First-principles data

With r2SCAN molecular dynamics, we obtain for one impact of a neutral 25 eV Cl atom on bare Mo(110) slab (incident along the normal, aimed at a point 0.1 Å from the highest Mo atom, on a line that passes 0.10 Å from Mo at the top and 1.47 Å from Mo 2.1 Å below the top, slab at 0 K) (remark: one trajectory, not a mean) a total kinetic energy of the atoms remaining at the end of the 376 fs trajectory of 5.14 eV, a final ΔE_pot (t = 376 fs) of 8.52 eV and a dissipated energy E_diss from damping that mimics the surrounding solid (end of run, 376 fs) of 6.62 eV. Calculations on one impact of a neutral 25 eV Cl atom on structurally reorganized variant of NH2- and NH-bearing amorphous Si3N4 (incident along the normal, on a line that passes 1.12 Å from N 4.2 Å below the top and 0.41 Å from Si 5.2 Å below the top, slab at 0 K) with r2SCAN molecular dynamics (remark: one trajectory, not a mean; a learned potential made the glass) yield a total kinetic energy of the atoms remaining at the end of the 556 fs trajectory of 3.48 eV, a final ΔE_pot (t = 556 fs) of 3.86 eV and a dissipated energy E_diss from damping that mimics the surrounding solid (end of run, 556 fs) of 17.99 eV. Calculations on one impact of a neutral 25 eV Kr atom on bare Cu(111) (incident along the normal, on a line that passes 0.71 Å from Cu at the top and 1.90 Å from Cu at the top, slab at 0 K) with r2SCAN molecular dynamics (remark: one trajectory, not a mean) yield a total kinetic energy of the atoms remaining at the end of the 433 fs trajectory of 5.19 eV, a final ΔE_pot (t = 433 fs) of 6.37 eV and a dissipated energy E_diss from damping that mimics the surrounding solid (end of run, 433 fs) of 11.79 eV. Calculations on one impact of a neutral 8 eV He atom on bare W(100) slab (incident along the normal, on a line that passes 1.29 Å from W at the top and 1.64 Å from W at the top, slab at 0 K) with r2SCAN molecular dynamics (remark: one trajectory, not a mean) yield a total kinetic energy of the atoms remaining at the end of the 117 fs trajectory of 0.19 eV, a final ΔE_pot (t = 117 fs) of 0.48 eV and a dissipated energy E_diss from damping that mimics the surrounding solid (end of run, 117 fs) of 0.06 eV. With r2SCAN molecular dynamics, we obtain for one impact of a neutral 25 eV Ar atom on (101)-oriented α-cristobalite SiO2 with surface fluorine at an areal density of 4.9 × 10¹⁴ cm⁻² (incident along the normal, aimed at a point 0.1 Å from the highest Si atom, on a line that passes 0.72 Å from F 1.3 Å above the top and 0.10 Å from Si 0.1 Å below the top, slab at 0 K) (remark: one trajectory, not a mean) a total kinetic energy of the atoms remaining at the end of the 276 fs trajectory of 6.13 eV, a final ΔE_pot (t = 276 fs) of 11.01 eV and a dissipated energy E_diss from damping that mimics the surrounding solid (end of run, 276 fs) of 6.47 eV. Calculations on one impact of a neutral 5 eV F atom on free monolayer of h-BN (incident along the normal, on a line that passes 0.71 Å from B at the top and 0.73 Å from N at the top, slab at 0 K) with r2SCAN molecular dynamics (remark: one trajectory, not a mean) yield a total kinetic energy of the atoms remaining at the end of the 238 fs trajectory of 2.37 eV, a final ΔE_pot (t = 238 fs) of 1.74 eV and a dissipated energy E_diss from damping that mimics the surrounding solid (end of run, 238 fs) of 0.90 eV. With r2SCAN molecular dynamics, we obtain for one impact of a neutral 25 eV Xe atom on single layer of WSe2 (incident along the normal, aimed at a point 0.1 Å from the highest W atom, on a line that passes 1.84 Å from Se at the top and 1.87 Å from Se at the top, slab at 0 K) (remark: one trajectory, not a mean) a total kinetic energy of the atoms remaining at the end of the 360 fs trajectory of 6.38 eV, a final ΔE_pot (t = 360 fs) of 13.31 eV and a dissipated energy E_diss from damping that mimics the surrounding solid (end of run, 360 fs) of 1.39 eV.